Calculated properties

CCSD(T)//ωB97X-D3(BJ) run on the gas-phase dissociative ionization e⁻ + SbClBr → SbBr⁺ + Cl + 2 e⁻ (remark: not checked against measurements) finished: thermochemical threshold energy at 0 K = 11.34 eV
rev-vdW-DF2//r²SCAN+rVV10 run on GaN(10-10) clean surface, neutral Mg atom on Ga's site, lateral cell area of 1.32 nm² (remark: r2SCAN+rVV10 missed its lab check; a carrier lies partly on the slab's underside; may include the trapping of the dopant's carrier) finished: segregation energy from the sixth atomic layer to the top atomic layer (negative if favourable) = -0.86 eV, segregation energy from the sixth atomic layer to the second atomic layer (negative if favourable) = 0.19 eV, segregation energy from the sixth atomic layer to the third atomic layer (negative if favourable) = -0.31 eV, segregation energy from the sixth atomic layer to the fourth atomic layer (negative if favourable) = 0.02 eV